HSE06 on r²SCAN+rVV10 geometries predicts that polar orthorhombic (Pca21) Hf0.5Zr0.5O2 with Sc on 12.5% of the cation sites and Nb on 12.5% of the cation sites (stress-free, one quasi-random Hf12Zr12Sc4Nb4O64 cell, uniform polarization reversal with the polar and spacer layers swapping roles) (remark: another path to the same state is lower) has a theoretical band gap (at the transition state) of 4.97 eV.
HSE06 on r²SCAN+rVV10 geometries gives nitrogen-doped polar orthorhombic HfO2 (space group Pca2_1), N on 9.38% of anion sites, compensating V_O on 4.69% of O sites (σ = 0, Hf32O55N6 supercell) (remark: not checked against measurements) a theoretical band gap (counting any defect levels) of 4.80 eV.
HSE06 on r²SCAN+rVV10 geometries predicts that rock salt GaN with Zr on 12.5% of the cation sites and compensating vacancies on 4.17% of the cation sites (stress-free, one quasi-random Ga40Zr6N48 cell) (remark: this method missed its lab check) has a theoretical band gap (counting any defect levels) of 2.90 eV.
HSE06 on r²SCAN+rVV10 geometries gives polar orthorhombic (Pca21) Hf0.5Zr0.5O2 with Al on 6.25% of the cation sites and compensating vacancies on 1.56% of the O sites ((111) film at +1% biaxial strain, one quasi-random Hf15Zr15Al2O63 cell, uniform polarization reversal through the tetragonal structure) (remark: the tetragonal structure is distorted) a theoretical band gap (at the transition state) of 5.18 eV.
HSE06 on r²SCAN+rVV10 geometries predicts that the 180° domain boundary on (21-30) in wurtzite GaN (kinked IDB*, kink spacing 2½ cells, migrating by kink motion, -2% biaxial strain perpendicular to the polar axis) (remark: not checked against measurements; small changes of the gap are unreliable) has a theoretical band gap (of a single domain, on the supercell's k-mesh) of 3.31 eV, a theoretical band gap (with the walls, on the supercell's k-mesh) of 3.39 eV, a valence band edge relative to a single domain's of -0.02 eV and a conduction band edge relative to a single domain's of 0.05 eV.
HSE06 on r²SCAN+rVV10 geometries gives wurtzite Al0.67Sc0.33N doped with 8.33% Ga on the cation sites ((0001) film, in-plane biaxial strain -1%, a single quasi-random Al28Sc16Ga4N48 configuration, best (lowest) unconstrained path found for reversing P in 48 f.u.) a theoretical band gap (at the transition state) of 4.15 eV.
HSE06 on r²SCAN+rVV10 geometries predicts that perovskite-phase PbTiO3 ((001) film at +3% biaxial strain, space group Pmc21) (remark: not checked against measurements; functionals give different space groups) has a theoretical band gap of 3.38 eV.
HSE06 on r²SCAN+rVV10 geometries gives wurtzite GaN doped with 8.33% B on the cation sites ((0001) film, +3% biaxial strain, Ga44B4N48 SQS cell, homogeneous polarization switching via the h-BN-like structure) a theoretical band gap (at the transition state) of 3.15 eV.
r²SCAN+rVV10 predicts that an antiparallel bilayer of GaSe-type AlS on H-MoTe2 in AbA BaaB stacking (stacking order: bottom → top, anions: uppercase, in-plane lattices: strained to match) (remark: not checked against measurements) has a theoretical band gap of 0.99 eV.
PBEsol gives t-HfO2 (P42/nmc) (polar-phase (001) in-plane lattice, ε_∥ = 0%, this phase in its lowest-energy epitaxial orientation) (remark: not checked against measurements) a theoretical band gap of 4.58 eV.
HSE06 gives monoclinic (P21/c) HfO2 with Gd on 6.25% of cation sites and F on 3.12% of anion sites (fully relaxed Hf30Gd2O62F2 supercell, one special quasi-random structure) (remark: not checked against measurements; 4f levels left out) a theoretical band gap (counting any defect levels) of 5.81 eV.
PBEsol gives planar-constrained hexagonal h-GaN with 4.17% of the cations replaced by Yb (fully relaxed Ga46Yb2N48 supercell, one special quasi-random structure) (remark: the same calculation in HSE06 missed its lab check; 4f levels left out) a theoretical band gap (counting any defect levels) of 1.36 eV.
r²SCAN+rVV10 gives the 180° domain boundary on (10-10) in wurtzite MgS (IDB*-type zigzag inversion domain boundary) (remark: not checked against measurements; small changes of the gap are unreliable) a theoretical band gap (of a single domain, on the supercell's k-mesh) of 4.12 eV, a theoretical band gap (with the walls, on the supercell's k-mesh) of 4.07 eV, a valence band edge relative to a single domain's of 0.06 eV and a conduction band edge relative to a single domain's of 0.01 eV.
r²SCAN+rVV10 predicts that anatase-type TiO2 containing 1 oxygen vacancy and 2 Ti-site Lu for every 12 formula units (lowest in energy of the arrangements tried, cell shape and volume relaxed, space group P1) (remark: not checked against measurements; 4f levels left out) has a theoretical band gap of 3.12 eV.
PBEsol gives antipolar orthorhombic (Pbca) HfO2 with Ti on 6.25% of the cation sites (clamped to the polar phase's (001) plane at +3% biaxial strain, in its own lowest orientation, one quasi-random Hf30Ti2O64 cell) (remark: not checked against measurements) a theoretical band gap (counting any defect levels) of 2.88 eV.
HSE06 on r²SCAN+rVV10 geometries gives wurtzite-structure AlN containing 4.17 at.% lithium and 8.33 at.% titanium relative to total cations (zero external stress, single Al42Ti4Li2N48 SQS cell, concerted ferroelectric switching via layered hexagonal geometry) a theoretical band gap (at the transition state) of 2.68 eV.
HSE06 on r²SCAN+rVV10 geometries gives rutile TiO2 with 2 Al for Ti and 1 O vacancy in 16 formula units (lowest arrangement found, (101) film at +2% biaxial strain, space group P1) (remark: not checked against measurements; the rutile cell can't hold a distortion that may lower it; for one orientation of the dopants) a theoretical band gap of 3.60 eV.
HSE06 predicts that tetragonal P42/nmc HfO2 with Gd substituting 6.25% of the cation sites and charge-compensating vacancies on 1.56% of the O sites (fully relaxed Hf30Gd2O63 supercell, one special quasi-random structure) (remark: not checked against measurements; the tetragonal cell is distorted, and is tetragonal only on average; 4f levels left out) has a theoretical band gap (counting any defect levels) of 6.00 eV.
r²SCAN+rVV10 gives rs-Al0.75Sc0.25N doped with 4.17 cation% Be and 4.17 anion% O (fully relaxed Al34Sc12Be2N46O2 supercell, one special quasi-random structure) (remark: the same calculation in HSE06 missed its lab check) a theoretical band gap (counting any defect levels) of 2.29 eV.
r²SCAN+rVV10 predicts that the 180° domain boundary on (31-40) in wurtzite CdS (kinked IDB*, kink spacing 3½ cells, migrating by kink motion, +3% biaxial strain perpendicular to the polar axis) (remark: not checked against measurements; small changes of the gap are unreliable) has a theoretical band gap (of a single domain, on the supercell's k-mesh) of 1.51 eV, a theoretical band gap (with the walls, on the supercell's k-mesh) of 1.51 eV, a valence band edge relative to a single domain's of 0.01 eV and a conduction band edge relative to a single domain's of 0.01 eV.
HSE06 on r²SCAN+rVV10 geometries gives wurtzite-structure AlN containing 4.17 at.% magnesium and 2.08 at.% tantalum relative to total cations (fully relaxed Al45Mg2TaN48 supercell, one special quasi-random structure) (remark: this method missed its lab check) a theoretical band gap (counting any defect levels) of 4.35 eV.
optB86b-vdW predicts that an antiparallel bilayer of HfS2 in AbC AcB stacking (under a vertical pressure of 8 GPa, sites lettered from the bottom, anions in capitals) (remark: not checked against measurements) has a theoretical band gap of 1.09 eV.
DD-PBE0 on r²SCAN+rVV10 geometries gives the Ruddlesden-Popper phase Sr4Ti3O10 (I4/mmm film, (001) orientation, epitaxially clamped to SrRuO3) (remark: not checked against measurements) a theoretical band gap of 3.44 eV.
HSE06 on r²SCAN+rVV10 geometries predicts that monoclinic (P21/c) ZrO2 with La on 12.5% of the cation sites and compensating vacancies on 3.12% of the O sites, with the dopants filling adjacent cation planes in turn, normal to the polar phase's a axis (σ = 0, Zr28La4O62 supercell) (remark: not checked against measurements) has a theoretical band gap (counting any defect levels) of 4.91 eV.